formula; case; theory; expectation value of the total spin-squared operator S² at r = 1.3 Å; expectation value of the total spin-squared operator S² at r = 1.4 Å; expectation value of the total spin-squared operator S² at r = 1.5 Å; expectation value of the total spin-squared operator S² at r = 1.6 Å; expectation value of the total spin-squared operator S² at r = 1.8 Å; expectation value of the total spin-squared operator S² at r = 2 Å
isolated neutral Br–Mo atom pair; unrestricted formalism, lowest electronic state obtained; scalar-relativistic r2SCAN; 0.75; 0.75; 8.76; 8.76; 8.76; 8.76